First-principles data

Compound, Space group, Theory, Shear modulus G [GPa], Elastic modulus (E) [GPa]
monoclinic V4CrNaO12, C2/c, r²SCAN+U, 57, 144
monoclinic SrBaCs2Si2Te6, C2, r2SCAN, 9, 22
monoclinic LaC7, C2/m, r²SCAN+D4, 81, 203
Hf6Pd4Pt3Ge4As3, R3, r2SCAN, 42, 114
cubic Cu4MgSc3, Im-3m, r2SCAN, 41, 108
Be4ThN4, I41/amd, r2SCAN, 96, 246
tetragonal Sn2Sc3Ba2O2, I4/mmm, r2SCAN, 25, 66
rhombohedral Ru8Ta7CsGe2As4Te2, R-3m, r²SCAN+rVV10, 45, 120
monoclinic Ti6Sc13RbS32, P2/m, r²SCAN+rVV10, 16, 40
hexagonal Ru2RbO6, P63/mcm, r2SCAN, 22, 59
BaYCuSe3, P21/m, r2SCAN, 28, 70
tetragonal NbTa4C5, I4/m, r2SCAN, 227, 555